Calculated properties

GGA-PBEsol gives RuB [I4$_{1}$md, no. 109] a theoretical bandgap energy of 0.0 eV.